Calculated properties

With PBE+D3(BJ), we obtain for NbBiI [P3m1, No. 156] a mass per unit volume of 8.886 g/cc, an average nearest-neighbor distance of 2.864 Å, an a of 3.459 Å, a lattice parameter c of 7.733 Å and an average Bi-site bond length (3 nearest neighbors) of 3.039 Å.